First-principles data

r2SCAN gives an O atom (neighbours Zn at 1.94 Å (which has 4 O), Zn at 2.04 Å (4 O), In at 2.16 Å (5 O), In at 2.17 Å (6 O); 3.98 Å from the defect) at an O vacancy (charge 0; the missing O was bonded to 1 In, 1 Ga and 1 Zn; nearest metals Zn at 1.6 Å, Ga at 1.9 Å, In at 1.9 Å, Ga at 2.6 Å and Ga at 3.0 Å) in amorphous InGaZnO₄ (remark: such values missed their lab check; a learned potential made the glass) a ¹⁷O NMR quadrupolar coupling parameter C_Q of -2.80 MHz and a quadrupolar asymmetry parameter ηQ of 0.12.